First-principles data

- a-InGaZnO4 with interstitial F, site occupied as fluoride at defect charge -1, F shared by two In cations 2.10 and 2.23 Å away, electron chemical potential at the CBM, ½F2 reference state: DD-PBE0 (remark: a learned potential made the glass; not checked against measurements; one site in one model) E^f (q = -1) -3.57 eV
- gaseous Mo(iPrCp)2H2⁺, doublet, cation of: dihydridobis(isopropylcyclopentadienyl)molybdenum: ωB97X-D3(BJ) largest H-Mo-iPrCp angle 102 degrees, iPrCp-Mo-iPrCp angle 152 degrees
- a-Si3N4 with 4.3 NH2/nm² and 4.3 NH/nm², reaction C7H5O2* + H* → PhCOOH at a full inhibitor layer of benzoic acid (bound by PhCOOH + NH2* → C7H5O2* + NH3; 4.3 per nm²), 1.16 nm² of surface per supercell: transition-state theory on HSE06-D3(BJ)//r2SCAN+rVV10 (remark: r2SCAN+rVV10 missed its lab check on layers' densities and losses; its edge-sharing tetrahedra may be unusually reactive; one patch of a glass that a learned potential made; other bonds change too; the slab has a lower form) Arrhenius activation energy for desorption of the gaseous product at 250 °C 0.94 eV, log10(k_des/s⁻¹) of the gaseous product at 250 °C 9.0
- pseudomorphic Cu overlayer on Au(100): r2SCAN+rVV10 (remark: this method missed its lab check on wetting) formation energy per atom of monolayer 1 relative to the unstrained bulk metal (negative = wetting) 0.33 eV, formation energy per atom of monolayer 2 relative to the unstrained bulk metal 0.07 eV, formation energy per atom of monolayer 3 relative to the unstrained bulk metal 0.05 eV, formation energy of the first monolayer per unit area, from the bulk metal and the bare substrate 0.62 J/m², monolayer binding energy per adatom, relative to atoms in vacuum, for the first ML (> 0 if bound) 3.81 eV, energy of the substrate-capped first monolayer relative to the uncapped overlayer, per film atom -0.53 eV
- polar orthorhombic (Pca21) Hf0.5Zr0.5O2 with Y on 6.25% of the cation sites and compensating vacancies on 1.56% of the O sites, (111) film at +2% biaxial strain, one quasi-random Hf15Zr15Y2O63 cell, uniform polarization reversal with oxygen crossing the cation planes, through Pbcm: DFT (r2SCAN) (remark: the same calculation in r2SCAN+rVV10 missed its lab check; real films switch at far lower fields) Ec,int from the path's maximum slope, forward direction 19.0 MV/cm, backward-switching intrinsic Ec, from the steepest gradient of the energy–polarization path 17.6 MV/cm
- Ce-doped tetragonal Hf0.5Zr0.5O2 (P42/nmc) with 3.12% of the cation sites substituted, zero pressure, one Zr16Hf15CeO64 SQS: DFT (LDA) (remark: not checked against measurements) calculated band gap (counting any defect levels) 2.6 eV
- CH3F(ads) on TaSi2(10-12) with Si termination: rev-vdW-DF2 (remark: this method missed its lab check) surface binding energy of the adsorbate, Eb (negative if bound) -0.21 eV, formation energy relative to CH4(g), HF(g) and H2(g) 0.90 eV
- chd adsorbed on Ru(0001) precovered with 2.9 tmm per nm², 1.02 nm² cell, chd: 1,3-cyclohexadiene, tmm: trimethylenemethane: r2SCAN+rVV10//rev-vdW-DF2 (remark: the same calculation in rev-vdW-DF2 missed its lab check on clean surfaces; it binds differently on the clean surface) ΔE_ads relative to the clean surface (positive = weaker adsorption) 2.43 eV
- gas-phase dissociation SnMe2Br2⁻ → SnMeBr2⁻ + CH3: ωB97M-V//ωB97X-D3(BJ) (remark: not checked against measurements) dissociation energy D_0 1.01 eV
- a-Al2O3-coated a-SiO2, O atom (bonded to 1 Si at 1.73 Å and 2 Al at 1.83 to 1.85 Å; 4.2 Å from the defect's centre; 1.3 Å into the amorphous Al2O3 from the interface) at an O vacancy with added H (charge -1; 1.2 Å into the amorphous Al2O3 from the interface) in a stack: PBEsol ΔSCF on HSE06 geometries (remark: atoms' shifts narrowly missed their lab check; one small model of the interface; atoms move off their sites) O 1s binding energy shift relative to the average inside the defect-free amorphous Al2O3 -0.44 eV, O 1s initial-state shift with respect to the average binding energy in the interior of the amorphous Al2O3 without the defect -0.40 eV, O 1s binding energy shift arising from final-state effects, relative to the average line inside the amorphous Al2O3 in the absence of the defect -0.04 eV
- Si0.5Ge0.5(100)-(2×1), with one H on each dimer atom, after adsorbing 6.5 O per nm², 1.23 nm² cell: r2SCAN+rVV10 (remark: a rebuilt layer, which a real surface needn't reach; one random arrangement of the alloy) mean QTAIM (Bader) atomic charge in the starting surface, surface Si subsequently bonded to 1 added O 0.28 e, post-modification mean Bader charge of surface Si bound to 1 added O 1.20 e, ⟨d⟩ before modification (intact back bonds to Ge and Si, surface Si receiving 1 added O) 2.393 Å, modified-surface average length of uncleaved back bonds to germanium and silicon, for surface silicon bound to 1 of the introduced oxygen atoms 2.372 Å
- wurtzite ZnO with uncompensated vacancies on 4.17% of the O sites, stress-free, Zn48O46 cell: DFT (LDA) (remark: the same calculation in r2SCAN+rVV10 missed its lab check) ε∞,⊥ 4.94, electronic dielectric constant along [0001] 5.04
- gas-phase reaction e + SiHF2I → SiF2I + H⁺ + 2e: r2SCAN-D4//ωB97X-D3(BJ) (remark: not checked against measurements) minimum energy thermochemically required for the reaction at 0 K 17.35 eV
- phosphosilicate glass (PSG) with P:Si = 1:8 (Si32P4O74 model), reaction Si-O + NH3 → Si-NH2 + H-O of one molecule with one Si-O bond, at one 1.65 Å bond picked for a low transition state, with the attacked Si bonded to 4 O, and the leaving O to 1 P and 1 Si at an angle of 153° to the bond, with the molecule beside it, before it reacts: r2SCAN+rVV10 (remark: the glass is a bond-switching model) leaving-group distance d(Si–O_lg) at the attacked Si 1.71 Å, distance between the attacked Si and the N of the molecule 2.03 Å, N(molecule)–H(transferred) distance 1.03 Å, distance d(O–H) between the leaving and transferred atoms 3.06 Å
- decomposition of surface-bound NH3 to surface-bound NH2 and H on Mo(110) with 2.7 coadsorbed CH2CHCH2 per nm², slab area 1.12 × 10⁻¹⁴ cm² per cell: harmonic transition-state theory on r2SCAN+rVV10//rev-vdW-DF2 (remark: the same calculation in rev-vdW-DF2 missed its lab check on clean surfaces' barriers; the barrier may be too high, as the path starts above the reactants' lowest state) log10 kf(200 °C) in s⁻¹ 5.0, log10 kf(300 °C) in s⁻¹ 6.3, log10 kf(400 °C) in s⁻¹ 7.2, log10 kb (s⁻¹ per site, unit coverages) at 300 °C -3.2
- SiMe3(OMe) adsorbed on dried amorphous SiO2, with strained, exposed Si and 1.4 free OH per nm², molecularly adsorbed at 0.69 per nm²: r2SCAN+rVV10 (remark: one small patch, and a learned potential made the glass; the surface is metastable, as it has a lower form) slab deformation energy 1.05 eV, ΔE_def of the adsorbate 0.28 eV, ΔE_int of the deformed adsorbate and slab -2.86 eV, nonlocal vdW term of the adsorption energy -0.42 eV
- ZnO, F_O–Li_Zn center, charge 0, atom: Li with 3 O at 1.92 to 1.93 Å and 1 F at 2.12 Å, part of the defect: PBEsol ΔSCF on r2SCAN geometries (remark: such values missed their lab check, which had only other elements) ΔEB(Li 1s) relative to Li_Zn (q = -1) 0.86 eV
- amorphous In-Zn oxide (In:Zn = 1:1), O atom (neighbours Zn at 1.93 Å (which has 4 O), Zn at 1.96 Å (2 O), Zn at 1.97 Å (5 O), In at 2.12 Å (5 O); 3.06 Å from the defect) at an O vacancy (charge 0; the missing O was bonded to 1 In and 3 Zn; nearest metals Zn at 1.4 Å, Zn at 1.8 Å, Zn at 1.9 Å, In at 2.3 Å and Zn at 3.0 Å): LAK on r2SCAN geometries (remark: such values missed their lab check; a learned potential made the glass; the sign means little, as η is near 1) NQCC C_Q for ¹⁷O 1.16 MHz, quadrupole asymmetry parameter η 0.94
- interstitial O in amorphous In-Ga-Zn-O with an In:Ga:Zn atomic ratio of 1:3:2, site forming a peroxide in charge state 0, one O bonded to Ga (1.87 Å) and Zn (2.03 Å), the other to Zn (2.13 Å) and In (2.20 Å): DD-PBE0 (remark: a learned potential made the glass; not checked against measurements, and a related check on crystals missed; a single hole may be bound too weakly; one site in one model) Ec − ε(-1/-2) 1.96 eV, ε(-1/-2) − Ev 2.00 eV
- H-covered Si(001)-2×1, strained by +3.0% in its plane, reaction H* + H* → H2(g) (recombinative desorption) at the two atoms of one dimer (Si-H and Si-H), slab model with a 2.51 nm² lateral cell: transition-state theory on HSE06-D3(BJ)//r2SCAN+rVV10 (remark: r2SCAN+rVV10 missed its lab check on barriers) lg(k/s⁻¹) at 400 °C -5.8, lg(k/s⁻¹) at 600 °C -1.4, lg(k/s⁻¹) at 800 °C 1.4, lg(k/s⁻¹) at 1000 °C 3.3
- polar orthorhombic ZrO2, point defect Ar_i, chemical potentials referenced to the elemental phases: rev-vdW-DF2 with HSE06 band edges (remark: a lower state may be missing; not checked against measurements) defect formation energy E^f for a mid-gap Fermi level 6.44 eV, most stable charge state with the Fermi level at midgap 0.00 e
- single Ti atom on free-standing ML 1T-PtS2 with a top-bottom S vacancy pair at the shortest possible separation, adsorption site, 46-atom periodic sheet: r2SCAN+rVV10 highest occupied level relative to vacuum on the atom side -5.84 eV, ε_LUMO relative to E_vac on the atom's side -4.57 eV
- Ti5Si3 (No. 193), (0001) slab, outer planes as cut: Ti3Si3/Ti2/Ti3Si3/Ti2 at depths of 0.0/1.3/2.6/3.8 Å: optB88-vdW//rev-vdW-DF2 (remark: not checked against measurements) surface energy γ (at mid-range chemical potentials) 2.0 J/m²
- the gas-phase dissociation RuMe3⁺ → RuMe2⁺ + CH3: ωB97M-V//ωB97X-D3(BJ) (remark: not checked against measurements) dissociation energy D_0 2.38 eV
- an O vacancy with added 2 H near the interface of amorphous HfO2 on amorphous InGaZnO4, 0.8 Å into the amorphous InGaZnO4 from interface 1: hybrid DFT (HSE06) (remark: one site in one model) net magnetic moment (spin only) in charge state +2 0.00 μ_B
- bare RuAl (110) substrate, Cl atom (bonded to Al, and to Ru of the surface; one of 2 alike) of intact adsorbed AlCl3, adsorbate coverage of 1.00 per nm²: RPBE ΔSCF on r2SCAN+rVV10 geometries (remark: its lab check passed, but had no case like this; at best metastable, as a reacted form is lower) binding energy of the Cl 2p3/2 photoemission line (zero at the Fermi level, calibrated using one measured line) 198.89 eV
- Zr5Sn4 (No. 193), relaxed using the r2SCAN functional: LAK + Boltzmann transport with a constant mean free path (remark: the same calculation in r2SCAN missed its lab check; so anisotropic that a polycrystal's value can lie far from the mean) low-field ordinary Hall constant at 295 K for a field applied along the a direction (positive if hole-like) 2.72 ×10⁻¹⁰ m³/C, ordinary Hall coefficient R0 in the low-field limit (T = 295 K, H ∥ c, negative for electrons) 6.08 ×10⁻¹⁰ m³/C, ordinary Hall effect (OHE) coefficient averaged over orientations at 295 K (weak field, negative for electrons) 3.84 ×10⁻¹⁰ m³/C
- cluster of 3 W atoms on the bare (010) surface of α-MoO3, most stable 3D or vertical isomer: r2SCAN+rVV10 (remark: may include a change of the surface itself; an atom lies within the surface) d_min(W-W) in the cluster 2.52 Å, shortest interatomic distance to O in the surface 1.87 Å, total Bader charge of the cluster 4.13 e, Σm_Hirshfeld over the cluster atoms (spin only) 0.1 μ_B, E_adh (vs. isolated cluster at its as-adsorbed geometry, positive if bound) 13.80 eV
- reorganized form of the bare monoclinic HfO2 (001) facet after HBr adsorption to a coverage of 8.5 nm⁻², removal of one surface atom as HfBr4(g), periodic surface cell, 1.05 nm² in area: RPBE//r2SCAN+rVV10 (remark: not checked against measurements; a rebuilt layer, which a real surface needn't reach; an upper bound) energy cost of removal at the easiest site found, with any ligands abstracted from the surface -0.31 eV
- bare C54-TiSi2(001), C atom (in C3H9Si; bonded to 3 H and Si, and to Ti of the surface) of reacted SiMe3Cl (split into C3H9Si (on Si and Ti) and Cl (on Ti)), coverage 0.64 per nm²: RPBE ΔSCF on r2SCAN+rVV10 geometries (remark: its lab check passed, but had no case like this; the thin slab distorts; the surface is metastable, as it has a lower form; other products may be lower) binding energy of the C 1s photoemission line (zero at the Fermi level, calibrated using one measured line) 284.55 eV
- wurtzite-structure GaN with 8.33% of its cation sites occupied by La, (0001) film, 0% biaxial strain, one Ga44La4N48 SQS: HSE06 on r2SCAN+rVV10 geometries (remark: this method missed its lab check) calculated band gap (counting any defect levels) 2.8 eV
- Cl adsorbed on clean Al(110), coverage 6.7 nm⁻², periodic surface cell, 0.90 nm² in area: r2SCAN+rVV10 (remark: from a provisional projection) pre-modification mean ICOHP of the Al-Al back bonds that survive, at surface Al that becomes bonded to 1 added Cl -2.21 eV, post-modification mean ICOHP of surviving Al-Al back bonds at surface Al bonded to 1 added Cl -2.08 eV